DFT results

the gas-phase ligand exchange GaF3 + SiH3N(CH3)2 → Ga(N(CH3)2)F2 + SiH3F by PBE0-D3(BJ)//ωB97X-D3(BJ) (remark: not checked against measurements) → Δ$_{r}$H(298 K) -54.3 kJ/mol